Compound & Space group & Case & Functional & a-axis lattice constant [angstrom] & b lattice parameter [angstrom] & c-axis lattice parameter [angstrom] & avg. dopant–NN distance (6 neighbors) [angstrom] & Relative change in volume per atom [%] \\
\hline
YSc4InN6 & C2, #5 & point defect O_N (site 2 of 3), 1 in every 18 substituted & GGA-PBE & 5.638 & 9.796 & 5.650 & 2.363 & -0.183 \\